Computed values

the gallium aluminum selenide Ga3AlSe4 (P6_3mc) was studied in r2SCAN+rVV10 shifted to the HSE06 gap, where its calculated onset above band gap equals 0.54 eV, its onset of direct absorption at 10 per μm equals 3.51 eV, its direct absorption at 589 nm equals 0.24 per μm and its efficiency of an ideal solar cell 0.5 μm thick by direct absorption equals 11.7 %.
the sodium strontium cadmium fluoride NaSrCd2F8 (Pmmm) was studied in r²SCAN, where its site moments (Cd) equals 0.05 μB.
Ca2P2Se6 (P2_1/c) was studied in r2SCAN shifted to the HSE06 gap, where its refractive index at 589 nm (along b) equals 2.63, its refractive index at 589 nm (at 22° from a) equals 2.66 and its refractive index at 589 nm (at 12° from c) equals 2.72.
Within r²SCAN, Ba2AuGe3 (P-6m2) is found to have a width of hyperbolic range of 0.05 eV and a mean interband ε2 from 800 to 2500 nm of 15.
C14H10N2O (P2_1) was studied in r2SCAN+rVV10, where its electrons per atom (filled shells, N 2p) equals 3.5 and its band centre from the valence band top (filled shells, N 2p) equals -3.71 eV.
intermetallic Ti4Ni3Zn2 (C2/m) was studied in r²SCAN, where its magnetisation equals 0.27 T and its spin polarisation at Fermi level equals 2 %.
intermetallic Nb2Ni3Ga (P6_3/mmc) was studied in r²SCAN, where its colour CIELAB (L*) equals 82, its colour CIELAB (a*) equals 0.00, its colour CIELAB (b*) equals 1 and its colour CIELAB (C*) equals 1.
Ti2MnRh2CuAl2 (P-4m2) was studied in r²SCAN, where its resistivity times mean free path along worst axis equals 22.2 ×10⁻¹⁶ Ω m².
the lutetium copper silicide Lu3Cu4Si4 (Immm) was studied in r²SCAN (remark: metallic, and in good metals electrons carry most of the heat), where its bulk over shear modulus equals 1.36, its longitudinal sound speed equals 5.33 km/s, its transverse sound speed equals 3.24 km/s, its mean sound speed equals 3.58 km/s, its Debye temperature equals 425 K and its minimum lattice thermal conductivity equals 1.0 W/(m K).
C11H14O3 (P1) was studied in r2SCAN+rVV10, where its distance to the next valence band equals 0.11 eV.
Within r2SCAN+U, the calcium iron oxide CaFe2O4 (I4_1/amd) is found to have a mean Bader charge (Ca) of 1.56 e, a mean Bader charge (Fe) of 1.91 e and a mean Bader charge (O) of -1.35 e.
the nickel rhodium silicide NiRhSi (Pnma) was studied in r²SCAN, where its reflectance (450 nm) equals 42 %, its reflectance (550 nm) equals 49 %, its reflectance (633 nm) equals 52 % and its reflectance (650 nm) equals 52 %.